Task: estimate the HSE03 result for an In dopant on a Mg site in orthorhombic Ca-Mg-Rh compound CaMg$_{2}$Rh [Pnma] (substitution level 1/16).
Answer: N(E) within ~0.4 eV of E$_{F}$ 0.427 states/eV per atom

Q: What does DFT-PBEsol give for monoclinic Nb$_{3}$Sr$_{4}$SbO$_{14}$ [Cm]?
A: The heat of formation is -2.83 eV atom⁻¹.

Task: estimate the DFT (LDA) result for the (100) surface of ScCoH3 [Cmcm] (3.4 Å film).
Answer: E$_{vac}$ − E$_{CBM}$ 2.73 eV

Q: What does DFT (LDA) give for a sheet of ZrWMoS6 [Cm] (1 layer)?
A: The valence band maximum below the vacuum level is 6.39 eV.

Q: What does MACE-MPA-0 (machine-learned potential) give for a Mn dopant on a Ni site in rhombohedral Co-Ni-Sn compound CoNi$_{2}$Sn$_{4}$ [R-3m] (substitution level 1/8)?
A: The substitution energy E$_{sub}$ is 0.77 eV.

Q: What does DFT-r2SCAN give for the (110) surface of TiPd2Zn3 [P4mm] (6.7 Å film)?
A: The magnetization M is 0.14 Bohr magnetons per atom.

Task: estimate the DFT-r2SCAN result for monoclinic Tl$_{4}$SSe(010) surface [C2/m] (8.7 Å slab).
Answer: valence band maximum below the vacuum level 4.02 eV

Task: estimate the r2SCAN+D3(BJ) result for Bi2Te3-type diindium tritelluride.
Answer: unit cell dimension a 4.267 Å and lattice parameter c 29.33 Å
As measured, it has a = 4.27, c = 29.65 Å (tetradymite type, high-pressure phase).

Task: estimate the DFT-HSE06 result for Cd6S2Se3Te [P31m].
Answer: calculated widest gap in the density of states around E$_{F}$ 1.817 eV and calculated energy separation between the highest filled and lowest empty states 1.817 eV

Q: What does PET-OMAD-S (machine-learned potential) give for Ca3Mg4Sc [P4/mmm]?
A: The G$_{VRH}$ is 16.01 GPa, the E$_{VRH}$ is 40.71 GPa, the single-crystal elastic constant C11 is 37.78 GPa, the single-crystal elastic constant C12 is 25.60 GPa, the single-crystal elastic constant C13 is 25.42 GPa and the single-crystal elastic constant C33 is 38.57 GPa.

Q: What does DFT-PBEsol give for hexagonal Ta$_{2}$CN [P-6m2]?
A: The heat of formation is -0.85 eV atom⁻¹.

Q: What does DFT-r2SCAN give for Pt4S2Se3Te3 [P1]?
A: The N(E) within ~0.4 eV of E$_{F}$ is 0.284 states/eV per atom.

Q: What does DFT-r2SCAN give for monoclinic NiCo$_{3}$Se$_{2}$S$_{6}$ [C2/m] (remark: doubtful: it includes the strain energy of another functional's geometry)?
A: The heat of formation is -0.35 eV atom⁻¹.

Task: estimate the DFT-PBEsol result for orthorhombic yttrium palladium selenide Y$_{7}$Pd$_{2}$Se$_{2}$(010) surface [Imm2] (22.7 Å slab).
Answer: work function Φ 3.69 eV

Task: estimate the SCAN+rVV10 result for tetragonal lanthanum platinum gold silicide LaPtAuSi$_{2}$(100) surface [P4/nmm] (10.8 Å slab).
Answer: work function Φ 4.23 eV

Q: What does DFT-PBEsol give for a neutral Pd monovacancy in rhombohedral Ba-Pd-Cu compound Ba$_{8}$Pd$_{3}$Cu [R-3m] (pure-element reservoirs, 24-atom supercell)?
A: The energy of formation is 1.09 eV.

Task: estimate the DFT-PBEsol result for cubic CoSeS [P2$_{1}$3].
Answer: N(E) within ~0.4 eV of E$_{F}$ 0.725 states/eV per atom

Q: What does r2SCAN+SOC give for orthorhombic iridium silicide Ir$_{2}$Si(001) surface [Pnma] (7.6 Å slab)?
A: The surface energy σ is 2.11 J m-2.

Q: What does HSEsol give for a two-dimensional crystal of hafnium zirconium titanium selenide HfZrTi$_{2}$Se$_{8}$?
A: The calculated band-gap energy is 0.54 eV.

Q: What does GAM give for rhombohedral Pd-Ni compound Pd$_{5}$Ni(10-10) surface [R32] (6.7 Å slab)?
A: The work function Φ is 4.52 eV.

Task: estimate the DFT (LDA) result for orthorhombic niobium platinum silicide NbPtSi(001) surface [Pnma] (3.7 Å slab).
Answer: calculated band-gap energy 0.00 eV

Q: What does HSE06+D3 give for a two-dimensional crystal of rhombohedral magnesium iodide (MgI$_{2}$) [R-3m] (3L)?
A: The calculated direct band gap is 4.891 eV.

Q: What does DFT-HSE06 give for tetragonal Ni-Ag compound NiAg$_{8}$(110) surface [I4/mmm] (18.0 Å slab)?
A: The work function Φ is 4.19 eV.

Q: What does DFT-r2SCAN give for a Zn dopant on a Cr site in rock-salt chromium mononitride (substitution level 1/16) (remark: not the ground state)?
A: The unit cell dimension a is 4.187 Å, the ⟨d$_{NN}$⟩ (dopant site, 6-fold coordination) is 2.166 Å and the atomic volume change ΔΩ/Ω$_{0}$ is 0.351 %.